DFT results

Compound	Space group	System	Functional	Result
MgZn2O3	P-3m1	+4.5% biaxial strain in the (0001) plane, other dimensions held	PBE+D3(BJ)	ΔE vs. the undeformed cell 43.78 meV per atom; mean in-plane stress σ_∥ (positive = tensile) 14.66 GPa
Cd2SSe	P-4m2	+3.6% shear strain between [100] and [001]	Stillinger-Weber (force field)	ΔE vs. the undeformed cell 4.326 meV per atom; stress in shear 1.475 GPa
TaNbSe3	P2_1/m	+3% uniaxial strain along [010]	PET-OMAD-S (machine-learned potential)	ΔE vs. the undeformed cell 5.000 meV per atom; uniaxial stress σ (positive in tension) 2.739 GPa
WMoS2Se2	P-6m2	+2% uniaxial strain along [1-100]	LDA	ΔE vs. the undeformed cell 4.674 meV per atom; uniaxial stress σ (positive in tension) 4.035 GPa
Al4PAs2Sb	R3m	-0.5% uniaxial strain along [0001]	MACE-MPA-0 (machine-learned potential)	ΔE vs. the undeformed cell 0.207 meV per atom; uniaxial stress σ (positive in tension) -0.556 GPa
Cd2AsCl	R3m	-2.4% biaxial strain in the (0001) plane	PBEsol	ΔE vs. the undeformed cell 11.05 meV per atom; mean in-plane stress σ_∥ (positive = tensile) -2.455 GPa
Ga3AlAs4	P3m1	+2.4% uniaxial strain along [0001]	LDA	ΔE vs. the undeformed cell 5.849 meV per atom; uniaxial stress σ (positive in tension) 3.479 GPa
CoAgCu	P3m1	-4.5% biaxial strain in the (0001) plane, other dimensions held	EAM (force field)	ΔE vs. the undeformed cell 58.18 meV per atom; mean in-plane stress σ_∥ (positive = tensile) -16.78 GPa
Cd5STe4	R3m	+1.6% uniaxial strain along [11-20]	PBEsol	ΔE vs. the undeformed cell 0.919 meV per atom; uniaxial stress σ (positive in tension) 0.633 GPa
Sc3InN4	Pm-3m	-2.4% biaxial strain in the (001) plane	CHGNet 0.3.0+D3(BJ) (machine-learned potential)	ΔE vs. the undeformed cell 11.83 meV per atom; mean in-plane stress σ_∥ (positive = tensile) -7.742 GPa
Co3NiC2	Pm	-2.4% biaxial strain in the (001) plane	SevenNet-0 (machine-learned potential)	ΔE vs. the undeformed cell 7.027 meV per atom; mean in-plane stress σ_∥ (positive = tensile) -4.899 GPa
SiGe7	Cm	+1% biaxial strain in the (010) plane	PET-OMAD-S (machine-learned potential)	ΔE vs. the undeformed cell 2.018 meV per atom; mean in-plane stress σ_∥ (positive = tensile) 1.424 GPa